PBEsol run on orthorhombic Ga₂AlN₃ (space group Imm2), neutral N vacancy (next to 2 Al and 2 Ga), 30-atom cell, μi = μi(pure element) finished: E_f = 4.73 eV
r²SCAN run on bromargyrite (silver bromide), neutral Br vacancy, Ag-rich environment, 32 atoms per supercell finished: E_f = 1.09 eV
MACE-MPA-0 (machine-learned potential) run on LaYSc2O6 (space group R3), neutral O interstitial, 30-atom cell, from the pure elements finished: E_f = 0.39 eV
PBE run on rock-salt HfN (space group Fm-3m), neutral N interstitial, 32-atom cell, N-rich (remark: doubtful) finished: E_f = 3.10 eV
vdW-DF-cx run on cubic CsTiF₃ (space group Pm3̄m), neutral Ti vacancy, 40-atom cell, μi = μi(pure element) (remark: doubtful: it includes the strain energy of another functional's geometry) finished: E_f = -2.21 eV
r²SCAN run on orthorhombic ordered Zr₁.₅Hf₁.₅N₄ (space group Imm2), neutral Zr vacancy (6-fold site), 28-atom cell, μi = μi(pure element) (remark: doubtful) finished: E_f = 11.90 eV
PBE run on trigonal GaAl₃N₃P (space group P3m1), neutral antisite Al on the Ga sublattice, 32-atom cell, μi = μi(pure element) finished: E_f = -1.75 eV
PBEsol run on rhombohedral Mg₂InAl₃O₈ (space group R3̄m), neutral Al vacancy, 28-atom cell, μi = μi(pure element) finished: E_f = 11.74 eV
SevenNet-l3i5 (machine-learned potential) run on MnBi₂Te₄, neutral antisite Bi on the Te sublattice (next to 3 Mn) in a sheet, supercell of 28 atoms at an in-plane biaxial strain of +0.8%, chemical potentials of the pure elements finished: E_f = 0.94 eV
PBE+D3(BJ) run on monoclinic WSSe (space group Cm), neutral W vacancy (next to 1 S and 5 Se), 24-atom cell, μi = μi(pure element) finished: E_f = 4.78 eV
PBEsol run on Mo2SSe3 (space group P3m1), neutral F interstitial, 24-atom cell, from the pure elements (remark: doubtful: it includes the strain energy of another functional's geometry) finished: E_f = -0.27 eV
LAK run on SiGe (space group P1), neutral Ge vacancy (site 2 of 5), 30-atom cell, Ge-rich (remark: doubtful: it includes the strain energy of another functional's geometry) finished: E_f = 3.25 eV
AM05 run on orthorhombic TlPbI₃ (thallium lead iodide) (space group Cmcm), neutral I vacancy (site 2 of 2), 30-atom cell, μi = μi(pure element) (remark: doubtful: it includes the strain energy of another functional's geometry) finished: E_f = 2.31 eV
PBE+D3(BJ) run on rhombohedral ordered Ba₀.₇₅Sr₀.₂₅Si₂ (space group R32), neutral Si vacancy (site 1 of 2), 24-atom cell, μi = μi(pure element) (remark: doubtful: it includes the strain energy of another functional's geometry) finished: E_f = 1.17 eV
BLYP run on triclinic ordered Ge₀.₈Si₀.₂ (space group P1̄), neutral Ge vacancy (site 4 of 4), Ge-rich environment, 30 atoms per supercell (remark: doubtful) finished: E_f = 2.23 eV
WC run on rhombohedral GeS (germanium monosulfide) (space group R3m), neutral H interstitial defect, Ge-rich environment, 32 atoms per supercell (remark: doubtful) finished: E_f = 1.49 eV